| formula | case | theory | remark | quadrupole coupling C_Q of ¹⁷O [MHz] | field-gradient asymmetry η |
|---|---|---|---|---|---|
| amorphous InGaZnO4 quenched at 270 K/ps | O atom (bonded to 1 In, 1 Ga and 1 Zn; 2.60 Å from the defect) at an O vacancy holding two H (charge 0; as two H on metals; the missing O was bonded to 2 In, 1 Ga and 1 Zn; nearest metals Ga at 1.8 Å, In at 2.2 Å, In at 2.3 Å, Zn at 2.3 Å and In at 3.6 Å) | r2SCAN | such values missed their lab check; a learned potential made the glass | 4.97 | 0.31 |